{"compound": "La–Sc co-doped polar o-phase Hf0.5Zr0.5O2 (Pca2_1) with La on 6.25% and Sc on 6.25% of cation sites, compensated by vacancies on 3.12% of O sites", "system": "σ = 0, Hf14Zr14La2Sc2O62 SQS (one configuration), monodomain, direction 1 = longest axis, direction 3 = +P defined from the fluorite structure", "method": "DFT (r2SCAN)", "remark": "not checked against measurements; the polar phase is strongly distorted", "piezoelectric constant d33 [pm/V]": -0.8, "piezoelectric constant d31 [pm/V]": 1.3, "piezoelectric constant d32 [pm/V]": -2.6, "piezoelectric constant d15 [pm/V]": 3.0, "piezoelectric constant d24 [pm/V]": 11.3, "piezoelectric constant d33,f of a clamped film (along c) [pm/V]": -1.38}
{"compound": "regular O atom near the interface of amorphous Al2O3 on β-Ga2O3(-201)", "system": "3.4 Å into the amorphous Al2O3 from interface 2, total charge +1, reaction: O-H → H on another O, sought towards the channel's middle", "method": "DFT (r2SCAN)", "remark": "one path at one site in one model; not checked against measurements", "forward barrier [eV]": 0.54}
{"compound": "polar orthorhombic (Pca21) HfO2 with Ba on 3.12% of the cation sites and compensating vacancies on 1.56% of the O sites", "system": "clamped to the polar phase's (001) plane at -3% biaxial strain, in its own lowest orientation, one quasi-random Hf31BaO63 cell", "method": "HSE06 on r²SCAN+rVV10 geometries", "remark": "not checked against measurements", "calculated band gap (counting any defect levels) [eV]": 5.69}
{"compound": "fluorite calcium fluoride", "system": "calcium–fluorine divacancy (V_Ca–V_F), charge-state-specific ground-state geometry", "method": "hybrid DFT (HSE06)", "remark": "the supercell may bias an open shell's anisotropy; not checked against measurements", "change in formation energy at a hydrostatic volume change of -1.5% (charge -2, Fermi level at the valence band top) [meV]": 141, "change in formation energy at a hydrostatic volume change of +1.5% (charge -2, Fermi level at the valence band top) [meV]": -150, "change in formation energy at -2% biaxial strain in the (001) plane in the most favourable orientation (charge -2, Fermi level at the valence band top) [meV]": 113, "change in formation energy at +2% biaxial strain in the (001) plane in the most favourable orientation (charge -2, Fermi level at the valence band top) [meV]": -565, "change in formation energy at -1% strain under uniaxial stress along [110] in the most favourable orientation (charge -2, Fermi level at the valence band top) [meV]": 17, "change in formation energy at +1% strain under uniaxial stress along [110] in the most favourable orientation (charge -2, Fermi level at the valence band top) [meV]": -72}
{"compound": "Zr at the coincidence interface of Mo(001) with TiN(001)", "system": "one solute atom per 0.79 nm², matched at 8:9 surface cells, rotated by 45°, TiN strained by -0.7% and -0.7%", "method": "DFT (r2SCAN)", "remark": "not checked against measurements; an idealized interface, with no sites tried inside the TiN", "free-surface segregation energy from a substitutional site in bulk Mo (negative if bound) (solute on the Mo fracture surface) [eV]": -1.36}
{"compound": "F⁻-mediated splitting of SiF3-OSi(OH)F2 (SiO2 model cluster) at its Si–O bond under aqueous conditions", "system": "associative attack at 1 molar etchant, with 3 more water molecules included explicitly", "method": "ωB97M-V/C-PCM//B3LYP-D4", "remark": "this method missed its lab check; the change with temperature is unreliable", "log10 of the Eyring rate per bond in s⁻¹ (80 °C, 1 mol/L of etchant)": 6.1}
{"compound": "Mo2C", "space_group": "Pbcn", "system": "r2SCAN structure, axes a < c < b", "method": "HSE06 + Boltzmann transport with a constant mean free path", "remark": "the same calculation in r2SCAN missed its lab check", "ordinary weak-field Hall coefficient at 295 K (negative if electron-like) (field along a) [×10⁻¹⁰ m³/C]": -3.50, "ordinary weak-field Hall coefficient at 295 K (negative if electron-like) (field along b) [×10⁻¹⁰ m³/C]": 1.20, "ordinary weak-field Hall coefficient at 295 K (negative if electron-like) (field along c) [×10⁻¹⁰ m³/C]": -0.861, "ordinary weak-field Hall coefficient at 295 K (negative if electron-like) (averaged over directions) [×10⁻¹⁰ m³/C]": -1.05}
{"compound": "the reaction Ta(NH)Br3* + H* → Ta(NH)Br2* + HBr* on N-terminated ε-TaN(10-11)", "method": "harmonic transition-state theory on r²SCAN+rVV10//rev-vdW-DF2", "remark": "the same calculation in rev-vdW-DF2 missed its lab check on barriers; the path may rise further; only an estimate, as no saddle converged", "log10 of the forward rate constant in s⁻¹ (200 °C, per site at unit coverages)": -32.6, "log10 of the forward rate constant in s⁻¹ (300 °C, per site at unit coverages)": -24.1, "log10 of the forward rate constant in s⁻¹ (400 °C, per site at unit coverages)": -18.1, "log10 of the backward rate constant in s⁻¹ (300 °C, per site at unit coverages)": -10.2}
{"compound": "bare hexagonal La2O3(0001)", "system": "reaction HfCl4 → HfCl3* + Cl* (dissociative adsorption), surface cell area 1.20 nm²", "method": "r²SCAN+rVV10", "remark": "the saddle may be that of another motion", "Hf-O distance at the transition state (a bond that the reaction forms) [Å]": 1.86, "Cl-La distance at the transition state (a bond that the reaction forms) [Å]": 3.00, "Hf-Cl distance at the transition state (a bond that the reaction breaks) [Å]": 4.01, "lower bound on the transition state's imaginary frequency [cm-1]": 24}
{"compound": "perovskite compound LaAlO3", "system": "(110) film at -2% biaxial strain, space group Imma, pseudocubic axes a ≤ b", "method": "r²SCAN+rVV10", "remark": "this method missed its lab check; r2SCAN+rVV10 missed a lab check of how strain shifts anatase's soft mode", "soft-mode frequency along a [cm-1]": 190, "soft-mode frequency along b [cm-1]": 190, "soft-mode frequency along c [cm-1]": 197, "soft-mode share of the ionic permittivity along a": 0.40, "soft-mode share of the ionic permittivity along b": 0.39, "soft-mode share of the ionic permittivity along c": 0.76}
{"compound": "α-ThSi2-type lanthanum disilicide", "method": "DFT (PBEsol)", "remark": "not checked against measurements", "product ρλ of resistivity and mean free path (constant mean free path, along a) [×10⁻¹⁶ Ω m²]": 12.2, "product ρλ of resistivity and mean free path (constant mean free path, along c) [×10⁻¹⁶ Ω m²]": 11.5, "product ρλ of resistivity and mean free path (constant mean free path, averaged over directions) [×10⁻¹⁶ Ω m²]": 11.9}
{"compound": "the reaction Rh(acac)(CO)2* → Rh(acac)(CO)* + CO* on Rh(111) precovered with 3.8 NH per nm²", "system": "1.57 nm² cell, acac: acetylacetonate", "method": "rev-vdW-DF2", "remark": "this method missed its lab check on clean surfaces' barriers", "activation barrier from the adsorbed reactant [eV]": 0.40, "energy of the transition state relative to the gas-phase reactant [eV]": -2.44, "energy of the transition state less that on the clean surface, both relative to the gas [eV]": 0.59}
{"compound": "the gas-phase dissociative electron attachment e⁻ + TaF2(NH2) → TaF2 + NH2⁻", "method": "B2GP-PLYP-D3(BJ)//ωB97X-D3(BJ)", "remark": "not checked against measurements; a ground state's spin is unsure", "thermochemical threshold energy at 0 K [eV]": 3.92}
{"compound": "gaseous AlCl3(thf)", "system": "name: trichloro(tetrahydrofuran)aluminium", "method": "ωB97X-D3(BJ)", "Hirshfeld charge on the Al atom [e]": 0.39, "least positive Hirshfeld charge on one Cl atom [e]": -0.26, "most positive Hirshfeld charge on one Cl atom [e]": -0.24, "Hirshfeld charge on the tetrahydrofuran ligand [e]": 0.35}
{"compound": "SiO2 (amorphous, 4.1 surface OH per nm²)", "system": "Hf atom (in a molecule with no bond to the surface; bonded to O and 11 C) of intact adsorbed Hf(MeCp)2Me(OMe), adsorption density 0.69 nm⁻²", "method": "r²SCAN on r²SCAN+rVV10 geometries", "remark": "one small patch, and a learned potential made the glass; the surface is metastable, as it has a lower form", "Bader charge of Hf (ground state) [e]": 2.20, "Bader charge of Hf (with the core hole, counting its charge) [e]": 2.11, "adsorbate's gain of Bader electrons with the core hole (which overstates the charge transfer)": 0.06}
{"compound": "(31-43) twin in hcp Ru", "method": "DFT (PBEsol)", "remark": "not checked against measurements", "work of separation [J/m²]": 5.11}
{"compound": "isolated Be⁰–Au⁰ atom pair", "system": "lowest electronic state found, positive when Au carries the partial positive charge", "method": "scalar-relativistic r²SCAN", "dipole moment (1.6 Å apart) [D]": 0.68, "dipole moment (1.8 Å apart) [D]": 0.46}
{"compound": "β-Si3N4(0001) surface terminated with 6.0 OH nm⁻² and 6.0 NH nm⁻²", "system": "HfCl4 adsorbed on a full inhibitor layer of bis(dimethylamino)dimethylsilane (bound by SiMe2(NMe2)2 + H* → SiC4H12N* + C2H7N; 2.0 per nm²), less one molecule per cell,, 1.50 nm² surface unit cell", "method": "transition-state theory on rev-vdW-DF2//r²SCAN+rVV10", "remark": "not checked against measurements; the slab has a lower form; with estimated vibrations", "Arrhenius activation energy of molecular desorption (250 °C) [eV]": 1.42, "log10 of the rate constant of molecular desorption in s⁻¹ (150 °C)": 1.1, "log10 of the rate constant of molecular desorption in s⁻¹ (250 °C)": 4.3, "log10 of the rate constant of molecular desorption in s⁻¹ (350 °C)": 6.5}
{"compound": "GeH4 adsorbed on chlorinated m-HfO2(-111) (2.3 nm⁻² terminal Cl, 6.9 nm⁻² bridging Cl)", "system": "molecularly adsorbed at 0.76 per nm²", "method": "r²SCAN+rVV10", "shortest nonbonded distance from adsorbate Ge to surface Cl [Å]": 3.77, "largest change in Ge-H bond length on adsorption [Å]": 0.005}
{"compound": "vacancy-compensated Bi-doped Hf0.5Zr0.5O2 in the antipolar Pbca structure, 12.5% Bi on cation sites, 3.12% V_O on O sites", "system": "unstressed, disorder represented by a single Hf14Zr14Bi4O62 quasirandom cell", "method": "r²SCAN+rVV10", "mean Bader charge of Bi [e]": 1.98, "mean Bader charge of Hf [e]": 2.72, "mean Bader charge of Zr [e]": 2.68, "mean Bader charge of O [e]": -1.35}
{"compound": "low-density a-InGaZnO4 (ρ = 5.53 g/cm³)", "system": "Zn atom (bonded to 4 O at 1.89 to 2.02 Å), undefected host, quenched structure no. 8", "method": "DFT (r2SCAN)", "remark": "such values missed their lab check; a learned potential made the glass", "quadrupole coupling C_Q of ⁶⁷Zn [MHz]": -20.8, "field-gradient asymmetry η": 0.43}
{"compound": "Si(GeH3)(OH)2-GeH3 dissolved in water", "system": "prior to attack on the bond marked by the dash", "method": "B3LYP-D4/C-PCM", "Si-Ge distance (bond to the leaving group) [Å]": 2.399}
{"compound": "clean W(110) surface", "system": "reaction MoCl5 → MoCl4* + Cl* at a full inhibitor layer of acetic acid (bound by AcOH → C2H3O2* + ½ H2; 7.4 per nm²), less one molecule per cell,, 1.48 nm² surface unit cell, gas-phase pressure of 10 Pa", "method": "transition-state theory on optB88-vdW//r²SCAN+rVV10", "remark": "not checked against measurements; each molecule is taken to wait as the bound ion; the adsorbed precursor is ionized, so this holds only at about one per cell; the inhibitors move aside, over an unknown barrier; with estimated vibrations", "Arrhenius activation energy of the reaction from the adsorbed state (400 °C) [eV]": 1.31, "log10 of the rate constant of the reaction from the adsorbed state in s⁻¹ (400 °C)": 1.6, "log10 of the forward rate per site in s⁻¹, ignoring the reverse reaction (400 °C)": 1.4}
{"compound": "YNiGa", "space_group": "Pnma", "system": "at the r2SCAN equilibrium geometry, lattice constants ordered b < a < c", "method": "LAK", "product ρλ of resistivity and mean free path (constant mean free path, along a) [×10⁻¹⁶ Ω m²]": 14.7, "product ρλ of resistivity and mean free path (constant mean free path, along b) [×10⁻¹⁶ Ω m²]": 12.8, "product ρλ of resistivity and mean free path (constant mean free path, along c) [×10⁻¹⁶ Ω m²]": 24.1, "product ρλ of resistivity and mean free path (constant mean free path, from the conductivity's mean over directions) [×10⁻¹⁶ Ω m²]": 16.0}